Computed values

| Crystal | Space group | Functional | Result |
|---|---|---|---|
| Ni5Rh2Pt2 | C2/m | DFT-r2SCAN | magnetic moment on the rhodium atom 0.91 Bohr magnetons; magnetic moment on the platinum atom 0.40 Bohr magnetons |
| CsLuZnS3 | Cmcm | r²SCAN+rVV10 | electron occupation of the 5p subshell per cesium atom 6.0; occupied Cs 5p band centre relative to the VBM -7.64 eV; electron occupation of the 5d subshell per lutetium atom 2.0; electron occupation of the 4f subshell per lutetium atom 14; occupied Lu 4f band centre relative to the VBM -3.69 eV; electron occupation of the 3d subshell per zinc atom 10 |
| Ta4Nb3Au | Pmmm | DFT-r2SCAN | E$_{form}$ -0.04 eV per atom |
| Tl$_2$CoGeO$_6$ | R3 | r²SCAN+U | E$_{form}$ -1.25 eV per atom |